Computed values

According to DD-PBE0, interstitial H in amorphous In-Ga-Zn oxide (In:Ga:Zn = 4:2:3) (mean over sites) (remark: a learned potential made the glass; not checked against measurements; some of its traps are shallow in r2SCAN, and may ionise in a larger cell) has a (1+/1-) defect level below the bottom of the conduction band of -0.43 eV and a trap depth below E_C of the (+1/-1) level, after any downhill migration hop in each charge state of -0.45 eV.
At the HSE06 on r2SCAN geometries level, a Zn atom (neighbours O at 1.82, 1.88 and 1.91 Å; nearest metal Zn at 3.08 Å; 2.15 Å from the defect) at an O vacancy (charge +1; the missing O was bonded to 1 In and 3 Zn; nearest metals In at 2.1 Å, Zn at 2.1 Å, Zn at 2.4 Å, Zn at 3.0 Å and Zn at 3.1 Å) in low-density amorphous InGaZnO₄ (4.75 g/cm³) (remark: not checked against measurements; a learned potential made the glass; it may ionize in a larger cell; the isotropic part lacks core polarization; this form is never the stable one in HSE06) shows an A_iso(⁶⁷Zn) of 7.7 MHz, a smallest-magnitude ⁶⁷Zn A-tensor principal component of 5.2 MHz, a principal ⁶⁷Zn HFCC (middle in magnitude) of 7.1 MHz and a largest-magnitude principal value of the ⁶⁷Zn hyperfine tensor of 10.9 MHz.
At the r2SCAN+rVV10 level, a Si atom (bonded to 3 Cl and Si, and to O of the surface) of intact adsorbed Si2Cl6 on α-Al₂O₃ (0001) (hydroxylated, bridging OH: 15.3 nm⁻²) (coverage 0.73 per nm²) (remark: partly dissociated, with a bond stretched by over 18%; a bond of the surface opens) shows a shortest Si-Cl bond distance of 2.11 Å, a maximum bond distance r_max(Si–Cl) of 2.45 Å, an internuclear distance of the silicon-silicon bond of 2.36 Å, an adsorbate–substrate bond distance d(Si–O) of 1.61 Å and a height above the topmost non-hydrogen atom of the adsorbate-free surface of 2.1 Å.
According to harmonic transition-state theory on r2SCAN+rVV10//rev-vdW-DF2, decomposition of adsorbed Sc(CH₃)Cl₂ to adsorbed ScCl₂ and adsorbed CH₃ on Al/Sc-terminated Al₃Sc(111) (remark: the same calculation in rev-vdW-DF2 missed its lab check on barriers) has a log10 of the forward rate coefficient in s⁻¹ at 200 °C of 6.6, a log10 of the forward rate coefficient in s⁻¹ at 300 °C of 7.7, a log10 of the forward rate coefficient in s⁻¹ at 400 °C of 8.5 and a base-10 logarithm of the per-site reverse rate constant in s⁻¹ at 300 °C and unit coverages of 8.6.
At the PBEsol + Landauer transport level, the (20-23)[1-210] symmetric tilt grain boundary in AlB2-type TiB2 (remark: the same calculation in r2SCAN missed its lab check on pure metals' clean boundaries) shows a specific resistance (resistance × area) of 4.85 fΩ m², a 1 − T̄ (T̄ = mean electron transmission probability) of 60.5 % and a specific Landauer conductance (per unit area) of 0.1248 ×10¹⁵ S/m².
At the r2SCAN+rVV10 on r2SCAN geometries level, Sb interstitial in carbon-doped oxide (SiCOH) with CH3:Si = 2:3 (Fermi level at mid-gap) (remark: not checked against measurements; the glass is a bond-switching model) shows a lowest-energy charge state of 0.00 e.
According to scalar-relativistic CCSD(T), the xenon–rhenium neutral-atom pair in isolation (lowest electronic state found, relative to the separate atoms) (remark: not checked against measurements; lacks spin-orbit coupling, which matters here) has an E_int at R = 3.25 Å of 0.234 eV, an E_int at R = 3.5 Å of 0.102 eV and an E_int at R = 3.75 Å of 0.031 eV.
According to DFT-PBEsol, the polar Pca2₁ phase of ZrO₂ with 6.25 cat.% Ti (clamped to the polar phase's (111) plane at -1% biaxial strain, in its own lowest orientation, one quasi-random Zr30Ti2O64 cell) (remark: not checked against measurements) has a shortest axis of the pseudocubic unit cell of 5.009 Å, a pseudocubic lattice parameter b_pc, with a_pc ≤ b_pc ≤ c_pc of 5.036 Å and a largest of the three pseudocubic cell lengths of 5.225 Å.
At the r2SCAN + defect scattering theory level, Clᵢ in orthorhombic Ru₂Si (space group Pnma) (remark: not checked against measurements; a host atom left its site as it relaxed) shows an isotropic average of the dilute-limit defect resistivity per at.% of 53.3 μΩ cm per at.%, a residual resistivity increase per at.% of defects along [100], dilute limit of 74.5 μΩ cm per at.%, a Δρ_0,b/c in the dilute limit of 27.6 μΩ cm per at.% and a Δρ_0,c per at.% in the dilute limit of 57.7 μΩ cm per at.%.
At the HSE06 on r2SCAN geometries level, an In atom (neighbours O at 2.10, 2.16, 2.18, 2.21, 2.23 and 2.45 Å; nearest metal Ga at 3.18 Å; 4.3 Å from the defect) at an O vacancy (charge +1; the missing O was bonded to 1 In and 2 Ga; nearest metals Ga at 1.8 Å, Ga at 2.0 Å, In at 2.3 Å, In at 3.3 Å and Ga at 3.5 Å) in non-crystalline In-Ga oxide of metal composition In:Ga = 1:2 (remark: not checked against measurements; a learned potential made the glass; it may ionize in a larger cell; this method's Ga and In couplings were 30 to 70% too small in two measured radicals; the isotropic part lacks core polarization; this form is never the stable one in HSE06) shows an A_iso(¹¹⁵In) of 124 MHz, a principal hyperfine parameter A_ii of ¹¹⁵In (smallest in magnitude) of 122 MHz, a ¹¹⁵In hyperfine interaction along the principal axis of second-strongest coupling of 122 MHz and a ¹¹⁵In hyperfine coupling tensor principal component (largest in magnitude) of 128 MHz.
According to r2SCAN-D4//ωB97X-D3(BJ), gaseous AlH(OMe) (name: hydrido(methoxo)aluminium) (remark: not checked against measurements) has a VIE of 7.81 eV, an AIE of 7.00 eV, an EA_v of 0.62 eV, an AEA of 0.98 eV and an anion vertical detachment energy of 1.30 eV.
According to DFT-r2SCAN, Y_Ga in β-Ga₂O₃ (charge 0, on the Ga site with 6 O at 1.94 to 2.07 Å, atom: O with 3 Ga at 1.86 to 1.98 Å, 3.1 Å from the defect) has a QTAIM atomic charge of O in the ground state of -1.31 e and a change in O Bader charge relative to the perfect crystal of -0.01 e.